Calculated properties

r²SCAN run on Mn3Co4Al [Im-3m, no. 229] finished: total magnetic moment per atom = 1.51 μB per atom
r2SCAN+rVV10 run on Cs5Rb3Ca4Cl16 [Pmc21, no. 26] finished: total magnetic moment per atom = 0.00 μB per atom
r2SCAN+U run on LiHgMoF6 [P-31c, no. 163] finished: total magnetic moment per atom = 0.00 μB per atom
r²SCAN run on BaIrGe3 [I4mm] finished: total magnetic moment per atom = 0.00 μB per atom
r²SCAN run on CaCeNi4Al2 [P-6m2, no. 187] finished: total magnetic moment per atom = 0.00 μB per atom
HSE run on RbVMoCl6 [P3m1, no. 156] finished: total magnetic moment per atom = 0.00 μB per atom
r²SCAN run on Ta2BC [Cmcm] finished: total magnetic moment per atom = 0.00 μB per atom
GGA-PBE run on ZrMn2B2C [Cmmm, no. 65] finished: total magnetic moment per atom = 0.00 μB per atom
r2SCAN+rVV10 run on TlPbBr3 [R-3, no. 148] finished: total magnetic moment per atom = 0.00 μB per atom
r2SCAN+rVV10 run on CsRb4Cl5 [C2/m, no. 12] finished: total magnetic moment per atom = 0.00 μB per atom
r2SCAN+U run on Ni4TeO8 [P-1, no. 2] (remark: the magnetic order is undecided) finished: total magnetic moment per atom = 0.15 μB per atom
r2SCAN+rVV10 run on Tl2AuAsSe4 [I-42m] finished: total magnetic moment per atom = 0.00 μB per atom
r2SCAN+rVV10 run on double perovskite Ba2NiMoO6 finished: total magnetic moment per atom = 0.00 μB per atom
GGA-PBE run on hexagonal RbCrCl3 finished: total magnetic moment per atom = 0.00 μB per atom
r²SCAN run on Ca(O2)2 [P42/mnm, no. 136] finished: total magnetic moment per atom = 0.00 μB per atom
r2SCAN+rVV10 run on BiAuOBr2 [Cmme, no. 67] finished: total magnetic moment per atom = 0.00 μB per atom
r2SCAN+rVV10 run on SrCaCl2F2 [P4mm, no. 99] finished: total magnetic moment per atom = 0.00 μB per atom
r2SCAN+rVV10 run on KAl(CO3)2 [R-3c, no. 167] finished: total magnetic moment per atom = 0.00 μB per atom
r²SCAN run on HgF2 [P63/mmc] finished: total magnetic moment per atom = 0.00 μB per atom
GGA-PBE run on TaWB3 [Cmcm, no. 63] finished: total magnetic moment per atom = 0.00 μB per atom
r²SCAN run on MnBe3 [P4/mmm, no. 123] finished: total magnetic moment per atom = 0.00 μB per atom
GGA-PBE run on Mn3NiPd2 [P4/mmm, no. 123] finished: total magnetic moment per atom = 0.00 μB per atom
r2SCANh run on K2Mn2V9O17 [P1, no. 1] finished: total magnetic moment per atom = 0.23 μB per atom
r²SCAN run on WReB [Fmmm, no. 69] finished: total magnetic moment per atom = 0.00 μB per atom
r2SCAN+D4 run on TeSe2 [P-3m1, no. 164] finished: total magnetic moment per atom = 0.00 μB per atom
r²SCAN run on CsMgNbO4 [F-43m, no. 216] finished: total magnetic moment per atom = 0.00 μB per atom
r²SCAN run on TlSbO3 [P-31c, no. 163] finished: total magnetic moment per atom = 0.00 μB per atom
HSE run on Al(CO3)(OH)·H2O [Cc, no. 9] finished: total magnetic moment per atom = 0.00 μB per atom
r²SCAN run on Nb6IrSi [Pm-3, no. 200] finished: total magnetic moment per atom = 0.00 μB per atom
r²SCAN run on Cs3Mn4Co4As7 [P4/mmm, no. 123] finished: total magnetic moment per atom = 0.09 μB per atom
r²SCAN run on Zr2MnFe3 [P63/mmc, no. 194] finished: total magnetic moment per atom = 1.22 μB per atom
r²SCAN run on Ti4Ta3V [Im-3m] finished: total magnetic moment per atom = 0.00 μB per atom